DFT results

monoclinic Cs3BAs2 (space group C2/c, No. 15)
functional: r2SCAN+rVV10
calculated E_P at the smallest direct gap: 0.91 eV

triclinic Tl2SiSe3 (space group P-1, No. 2)
functional: r2SCAN+rVV10
calculated E_P at the smallest direct gap: 0.17 eV
calculated absorption onset relative to the band gap: 0.36 eV

rhombohedral Na2Li2SrP2 (space group R-3m, No. 166)
functional: r2SCAN+rVV10
calculated E_P at the smallest direct gap: 2.28 eV
calculated absorption onset relative to the band gap: 0.53 eV

orthorhombic KCu2VS4 (space group Ama2, No. 40)
functional: r2SCAN+rVV10
calculated E_P at the smallest direct gap: 0.00 eV